First-principles data

Within r²SCAN+rVV10, Ba2MnInTe5 in Cmc21 is found to have an average partial charge on barium by Bader partitioning of 1.40 e, an average partial charge on manganese by Bader partitioning of 0.99 e, an average partial charge on indium by Bader partitioning of 0.79 e and an average partial charge on tellurium by Bader partitioning of -0.91 e.
Within DFT-r2SCAN, Ru6ZnP4 in P-6m2 is found to have a computed electronic band gap of 0.00 eV.